Calculated properties

Q: What does HSE06 give for Pt on Si's site in 3C-SiC (space group F-43m) (3C polytype, charge -1, spin 3/2, about Td symmetry, nucleus: Pt with 4 C at 2.07 Å, part of the defect and with the most spin) (remark: transition-metal guests' couplings missed their lab check; much of the isotropic part may be the PAW potential's error; the orbital term is left out, and may be large)?
A: The isotropic ¹⁹⁵Pt hyperfine coupling constant A_iso is -496 MHz.